Simulation summary

A15 Nb$_3$Pt (Pm$\bar{3}$n, cubic), Pd incorporated on the Nb sublattice, 1-in-24 replacement | r2SCAN+SOC | substitutional energy: -0.06 eV
IrNiAg5 (Cm) | DFT (PBEsol) | density of states N(E) averaged over approximately E$_F$ ± 0.4 eV: 0.800 states/eV per atom
O$_6$PtSr$_3$Zn (R$\bar{3}$c, rhombohedral), Mg incorporated on the Zn sublattice, 1-in-4 replacement | r2SCAN+rVV10 | substitutional energy: -2.73 eV
BPt$_2$Yb (P6$_2$22, hexagonal), neutral B vacancy, 36-atom cell, μ$_i$ = μ$_i$(pure element) | BEEF-vdW (remark: doubtful: it includes the strain energy of another functional's geometry) | ΔE$_f$: 1.13 eV
LaMg$_8$Zn$_4$ (I4/mmm, tetragonal), neutral H interstitial defect, 52-atom cell, μ$_i$ = μ$_i$(pure element) | DFT-LDA (remark: doubtful: it includes the strain energy of another functional's geometry) | ΔE$_f$: -0.29 eV
ZrTa2N4 (Cmcm), neutral Ta-on-Zr antisite, 42-atom cell | DFT (r2SCAN) | mean radial shift ⟨Δr⟩ of the defect's first neighbours (negative if inward): -0.100 Å | max. displacement of host atoms: 0.240 Å
Ta2WCo9 (P-3m1), (0001) surface, 18.6 Å film | hybrid DFT (HSE06) | computed VBM–CBM gap: 0.00 eV
ScTa3Nb5 (Imm2) | hybrid DFT (HSE06) | computed VBM–CBM gap: 0.00 eV
F$_6$FeV (R$\bar{3}$, rhombohedral), Ni incorporated on the Fe sublattice, 1-in-4 replacement | HLE16 | total spin magnetic moment of the cell: 10 Bohr magnetons | highest spin magnetic moment among all atomic sites: 4.126 Bohr magnetons
Ga$_2$Ru$_8$TaZr$_5$ (P2/m, monoclinic) | DFT (PBEsol) | density of states N(E) averaged over approximately E$_F$ ± 0.4 eV: 0.295 states/eV per atom
Y3CuGa2Al3 (P-62m), (10-10) surface, 12.0 Å film | HSEsol | density of states N(E) averaged over approximately E$_F$ ± 0.2 eV: 0.329 states/eV per atom
Ta3W5 (P4/mmm), (110) surface, 4.5 Å film | PET-MAD-S 1.6 (machine-learned potential) | surface formation energy: 3.21 J m⁻²
MnNi$_4$Pt$_4$ (I4/mmm, tetragonal) | r2SCAN+rVV10 | magnetic moment per atom: 0.87 μB/atom
(100)-oriented sodium tetrathiotantalate surface (I$\bar{4}$2m, tetragonal), film thickness 12.3 Å | hybrid DFT (HSE06) | surface formation energy: 0.36 J m⁻²
BiMg$_2$Na$_3$O$_6$ (C2/m, monoclinic), neutral Li interstitial defect, periodic cell with 36 atoms | hybrid DFT (HSE06) | computed widest gap in the density of states around E$_F$: 2.646 eV | computed energy gap between occupied and unoccupied states: 0.733 eV | total spin magnetic moment of the cell: 1 Bohr magnetons | highest spin magnetic moment among all atomic sites: 0.156 Bohr magnetons
As$_2$Au$_3$CsRb$_2$ (R$\bar{3}$m, rhombohedral), Ag incorporated on the Au sublattice, 1-in-12 replacement | r2SCAN+SOC (remark: doubtful: it includes the strain energy of another functional's geometry) | substitutional energy: 0.30 eV
(010)-oriented Au$_2$S$_4$SnSr surface (I222, orthorhombic), film thickness 19.0 Å | hybrid DFT (HSE06) | computed smallest direct gap: 2.059 eV
Cl$_2$Cs$_2$I$_2$Sn (I4/mmm, tetragonal) | DFT (PBEsol) (remark: without LO-TO splitting) | ω$_{max}$(Γ): 112 1/cm
Zr2Ta3Ir (P63/mmc) | DFT (r2SCAN) | cell volume per atom: 19.3 Å³ per atom
(11$\bar{2}$0)-oriented Be$_2$LiNaP$_2$ surface (P$\bar{3}$m1, trigonal), film thickness 3.6 Å | DFT-LDA (remark: doubtful: it includes the strain energy of another functional's geometry) | surface formation energy: 0.75 J m⁻²
Ru2PtNiAl4 (P4/mmm) | DFT (PBEsol) | cell volume per atom: 13.1 Å³ per atom
CNi$_6$Zn$_2$ (Fm$\bar{3}$m, cubic) | vdW-DF2 | density of states N(E) averaged over approximately E$_F$ ± 0.2 eV: 0.180 states/eV per atom
Mo$_3$Ta (P4/nmm, tetragonal) | DFT (PBEsol) | density of states N(E) averaged over approximately E$_F$ ± 0.2 eV: 0.444 states/eV per atom
ferrous pyrophosphate (C2/m, monoclinic), Ge incorporated on the P sublattice, 1-in-6 replacement | DFT (r2SCAN) | average nearest-neighbor distance at the 4-coordinate dopant site: 1.743 Å